1. a-InGaZnO (In:Ga:Zn = 1:3:2), In atom (bonded to 5 O; 2.56 Å from the defect) at interstitial H (charge +1; as a hydroxyl; nearest metals Zn at 2.4 Å, Zn at 2.5 Å, In at 2.6 Å, Ga at 2.6 Å and In at 2.7 Å): HSE06 on r²SCAN geometries (remark: such values missed their lab check, which had only other elements; a learned potential made the glass) quadrupole coupling C_Q of ¹¹⁵In 238 MHz
2. the aqueous equilibrium [Ni(H2O)6]²⁺ + C2H2N3⁻ ⇌ [Ni(C2H2N3)(H2O)5]⁺ + H2O, ligand, in any protonation state: 1,2,4-triazole: r²SCAN-D4/SMD//B3LYP-D4 with 12 explicit outer waters (remark: the same calculation in ωB97M-V/SMD missed its lab check; the method's mean absolute error on like measurements is 1.9 log units) log10 of the binding constant at 25 °C 9.2
3. zinc-blende GaAs (F-43m), Y on Ga's site, neutral, 1e20 defects/cm³, 300 K, relaxation-time approximation: PBEsol (partly with r²SCAN force constants) + T-matrix and Boltzmann transport (remark: the same calculation in r2SCAN missed its lab check; from a small supercell, whose images affect the defect strongly) phonon frequency (below which 50% of the heat is carried) 1.9 THz, phonon mean free path (below which 50% of the heat is carried) 84 nm
4. gas-phase dissociative ionization e⁻ + ZnMe(SH) → ZnMe + SH⁺ + 2 e⁻: CCSD(T)//ωB97X-D3(BJ) (remark: not checked against measurements) thermochemical threshold energy at 0 K 14.12 eV
5. clean rutile TiO$_{2}$(110), surface Ti atom (bonded to 5 O, and to N of the adsorbate; 1.1 Å below the adsorbate-free surface's top heavy atom) beside the adsorbed product of the step Hf(NMe2)4 → Hf(NMe2)3* + NMe2*, coverage 0.87 per nm²: r²SCAN on r²SCAN+rVV10 geometries (remark: the product may have lower forms; less sure, as electrons probably drifted into a level that the hole pulls down) Bader charge of Ti (with the core hole, counting its charge) 2.04 e
6. surface reaction CFO_ads → CF_ads + O_ads on single-crystal Ru(0001): rev-vdW-DF2 (remark: not checked against measurements) reaction energy (each species adsorbed separately) -0.97 eV
7. amorphous phase of Zr$_{2}$Al$_{2}$O$_{7}$, reaction Al-O + HF → Al-F + H-O of one molecule with one Al-O bond, at one 1.74 Å bond picked for a low transition state, with the attacked Al bonded to 4 O, and the leaving O to 2 Al and 1 Zr at angles of 115° and 129° to the bond: rev-vdW-DF2 on r²SCAN+rVV10 geometries (remark: the same calculation in r2SCAN+rVV10 missed its lab check on reaction energies; a learned potential made the glass; other bonds change too; the search is unsure in glasses with a metal; the molecule splits at another bond first; the attacked bond doesn't fully break) reaction energy (from the free gas and the empty glass, negative if favourable) -0.69 eV
8. a-InGaZnO (In:Ga:Zn = 2:3:1), In atom (neighbours O at 2.09, 2.12, 2.19 and 2.39 Å; nearest metal Zn at 2.77 Å; 1.88 Å from the defect) with the most spin in its sphere at an O vacancy (charge +1; the missing O was bonded to 2 In, 1 Ga and 1 Zn; nearest metals Zn at 1.6 Å, In at 1.9 Å, In at 2.4 Å, Ga at 2.6 Å and Ga at 3.7 Å): r2SCAN (remark: a learned potential made the glass; it may ionize in a larger cell; this form is never the stable one in HSE06) net s spin on the atom (in its PAW sphere) 0.169 electrons, net p spin on the atom (in its PAW sphere) 0.078 electrons, net d spin on the atom (in its PAW sphere) 0.001 electrons